Computed values

formula & functional & total-energy difference E − E_P63/m [meV/atom] \\
\hline
spinel trisilicon tetranitride & MACE-MPA-0 (machine-learned potential) & 151.9 \\